First-principles data

We ran transition-state theory on ωB97M-V//r2SCAN+rVV10 on the reaction N-H* + Ru(EtCp)2 → N-Ru(EtCp)* + EtCpH (Ru(EtCp)2 = bis(ethylcyclopentadienyl)ruthenium) at a full inhibitor layer of butanal (bound by butanal → C4H8O*; 0.9 per nm²) on amorphous Si3N4 with 4.3 NH2 and 4.3 NH per nm² (1.16 nm² cell, gas at 10 Pa) (remark: not checked against measurements; its edge-sharing tetrahedra may be unusually reactive; one patch of a glass that a learned potential made; the slab has a lower form; with estimated vibrations) and found that its log10 of the net rate per site in s⁻¹, ignoring competing reactions (150 °C) is -22.7, its log10 of the net rate per site in s⁻¹, ignoring competing reactions (250 °C) is -18.6 and its log10 of the net rate per site in s⁻¹, ignoring competing reactions (350 °C) is -15.8.

When the polar Pca2₁ phase of Hf0.5Zr0.5O2 with 3.12 cat.% Ca and compensating vacancies on 1.56% of O sites (-2% biaxial strain relative to the polar phase's (001) plane, lowest-energy orientation for this phase, one Zr16Hf15CaO63 SQS cell) is calculated with r2SCAN+rVV10, the effective coordination number of Ca is 5.9, the mean bond length of Ca is 2.296 Å, the effective coordination number of Hf is 6.7, the mean bond length of Hf is 2.126 Å, the effective coordination number of Zr is 6.6 and the mean bond length of Zr is 2.140 Å.

When the ligand transfer O* + SF4 → O-SF3* + F*, which hands F to a top Mo atom (originally bonded to 6 O) on clean α-MoO3(010) (in-plane supercell area: 1.29 nm2) is calculated with RPBE//r2SCAN+rVV10 (remark: not checked against measurements; a lower path may exist; the slab may be too thin), the activation barrier (from the adsorbed state) is 1.04 eV, the transition-state energy (relative to the separated reactants) is 1.36 eV, the reverse barrier is 0.11 eV and the overall barrier (largest rise from any state to a later one) is 1.36 eV.

When a slab model of the tetragonal Hf0.5Zr0.5O2 (112) surface (P42/nmc, free-standing, 8 cation layers) (indices in the a, b, c = 3.6, 3.6, 5.2 Å setting, Hf/Zr alternating plane by plane, after adsorption of 2 H2O per side per 37 Å² cell) is calculated with r2SCAN+rVV10 (remark: not checked against measurements; it may have no barrier to the lower form; sensitive to the arrangement of H; only metastable; the k-mesh can miss a band edge), the electron affinity (from the bulk band edge, mean of both faces) is 2.32 eV.

We ran ωB97M-V//ωB97X-D3(BJ) on the gas-phase dissociation SnMe3(SMe)⁺ → SnMe2(SMe) + CH3⁺ (remark: not checked against measurements) and found that its dissociation energy at 0 K is 4.58 eV.

When the solution equilibrium [Y(H2O)8]^3+ + C2H4NO2^- <=> [Y(C2H4NO2)(H2O)6]^2+ + 2 H2O with water as the solvent (ligand, in any protonation state: glycinate) is calculated with ωB97M-V/SMD//B3LYP-D4 with 12 explicit outer waters (remark: this method missed its lab check; the method's mean absolute error on like measurements is 1.8 log units), the log10 of the binding constant at 25 °C is 5.0 and the standard Gibbs energy of reaction at 25 °C is -28.5 kJ/mol.

We ran r2SCAN-D4//ωB97X-D3(BJ) on the gas-phase dissociation Ga(NHMe) → Ga + NHMe (remark: not checked against measurements) and found that its bond dissociation energy at 0 K is 3.21 eV.

When Fe_Al in AlAs (charge q = 0, 2S = 5, n_def = 1×10²⁰ cm⁻³) is calculated with PBEsol (partly with r2SCAN force constants) + T-matrix and Boltzmann transport (remark: the same calculation in r2SCAN missed its lab check; leaves out scattering by the defect's spin or reorientation), the mean phonon-defect scattering rate from the mass change alone (0.5 THz) is 0.0030 ns⁻¹, the mean phonon-defect scattering rate from the mass change alone (1 THz) is 0.060 ns⁻¹, the mean phonon-defect scattering rate from the mass change alone (1.5 THz) is 0.47 ns⁻¹, the mean phonon-defect scattering rate from the mass change alone (2 THz) is 3.8 ns⁻¹, the mean phonon-defect scattering rate from the mass change alone (3 THz) is 9.2 ns⁻¹ and the mean phonon-defect scattering rate from the mass change alone (4 THz) is 7.0 ns⁻¹.

We ran transition-state theory on optB88-vdW//r2SCAN+rVV10 on the reaction [C2H2N3]H* + MoCl5 → [C2H2N3]MoCl4* + HCl at a full inhibitor layer of 1,2,4-triazole (bound by triazole + OH* → C2H2N3* + H2O; 2.7 per nm²) on amorphous Al2O3 film surface with an areal OH density of 7.2/nm² (surface cell area 1.11 nm², p = 10 Pa) (remark: not checked against measurements; one patch of a glass that a learned potential made; the slab has a lower form; with estimated vibrations) and found that its log10 of the rate constant of the reaction from the adsorbed state in s⁻¹ (400 °C) is -7.4.

When a Zr atom (bonded to 4 I, and to O of the surface) of intact adsorbed ZrI4 on α-cristobalite SiO2(101) with 4.9 single silanols per nm² (coverage 0.61 per nm²) is calculated with r2SCAN+rVV10, the shortest bond length Zr-I is 2.71 Å, the longest bond length Zr-I is 2.77 Å, the bond length Zr-O (to the surface) is 2.35 Å and the height above the adsorbate-free surface's top heavy atom is 2.3 Å.

When the gas-phase dissociation Y(MeCp)3⁺ → Y(MeCp)2⁺ + MeCp is calculated with ωB97M-V//ωB97X-D3(BJ) (remark: not checked against measurements), the dissociation energy at 0 K is 1.71 eV.

We ran LAK on r2SCAN geometries on heavily antimony-doped 4H-SiC (P6_3mc) with 1.56% carbon-site substitution (7.6×10²⁰ cm⁻³) (neutral dopants periodically arranged on hexagonal sites (4 Si neighbors, symmetry 3m), undoped lattice constants from r2SCAN, SOC omitted) (remark: not checked against measurements; another form is close in energy, and other methods may prefer it; the valence band edge is ill-defined) and found that its computed mean energy of the impurity band in the gap (above the valence band edge) is 0.24 eV, its computed bottom of the impurity band in the gap (above the valence band edge) is 0.14 eV, its computed top of the impurity band in the gap (above the valence band edge) is 0.37 eV, its filling of the impurity band in the gap is 100 %, its share on Sb of the impurity band in the gap is 27 % and its share on Sb's neighbors of the impurity band in the gap is 11 %.